compound & symmetry & system & theory & remark & result & measured \\
\hline
RuCuAl$_4$ & No. 97 & - & PET-OMat-S (machine-learned potential) & doubtful: the cell is unstable against strain in DFT & bulk modulus K 76 GPa & - \\
MgZn$_2$S$_3$ (010) surface & No. 9 & 17.2 Å film & LDA & - & IP 6.2 eV & - \\
TiNiSi$_2$ & No. 31 & - & PBE & - & average DOS within approximately ±0.2 eV of the Fermi level 0.379 states/eV per atom & - \\
LiAgBiNbO6 & R3 & - & PBE & - & E$_{form}$ -1.5 eV atom⁻¹ & - \\
GeSiCSn (11-20) surface & No. 160 & 9.4 Å film & WC & - & average DOS within approximately ±0.2 eV of the Fermi level 0.330 states/eV per atom & - \\
TiZrPTe$_2$ & No. 12 & - & PBE+D3(BJ) & - & average layer spacing d$_{avg}$ 9.455 Å & - \\
ZrGe$_3$O$_8$ & No. 10 & - & PBEsol & - & E$_{form}$ -2.2 eV atom⁻¹ & - \\
PbGeCTe & No. 156 & atomically thin sheet, 3 layers & MS2 & - & average DOS within approximately ±0.2 eV of the Fermi level 0.237 states/eV per atom & - \\
MgZn$_3$O$_4$ & No. 156 & La substituting for Mg, 1 in 4 & WC & doubtful: it includes the strain energy of another functional's geometry & substitution energy 0.5 eV & - \\
rock-salt AgCl (001) surface & - & 10.9 Å film & rSCAN & - & IP 5.7 eV & AgCl (Fm-3m): ionisation energy 6 eV (photoemission threshold) \\
Pt2GeSi & Pmn21 & Ga substituting for Ge, 1 in 8 & PBEsol & - & unit cell dimension a 3.609 Å; unit-cell edge length b 5.709 Å; lattice constant c 6.012 Å; average nearest-neighbor distance at the 8-coordinate dopant site 2.674 Å; relative change in volume per atom -0.345 % & - \\
CoNiGeSi & No. 31 & - & PBEsol & - & unit cell dimension a 3.226 Å; unit-cell edge length b 5.258 Å; lattice constant c 5.797 Å; ρ 7.374 g/cc; average distance from each atom to its closest neighbor 2.285 Å; shortest interatomic distance d$_{min}$ 2.244 Å & - \\